At the PET-OMAD-S (machine-learned potential) level, Sc$_6$Ge$_2$PTe$_3$ in C2/m shows a ΔE$_f$ of -1.2 eV per atom. According to DFT-HSE06, Y$_2$CuGa in Fm$\bar{3}$m has a theoretical band-gap energy of 0.0 eV. According to DFT-PBEsol, ZrTi3Cu2Au6 in I4mm has an electronic density of states near the Fermi level (within about 0.4 eV) of 0.651 states/eV per atom, a spin polarisation in the vicinity of the Fermi level of 18.35 %, a maximum site-projected spin moment of 0.336 Bohr magnetons and an enthalpy of mixing ΔH$_{mix}$ from the P4mm end members Zr$_2$CuAu$_3$ and Ti$_2$CuAu$_3$ of 10.57 meV per atom. According to vdW-DF-cx, B2 TiRu has an electronic density of states near the Fermi level (within about 0.4 eV) of 0.304 states/eV per atom.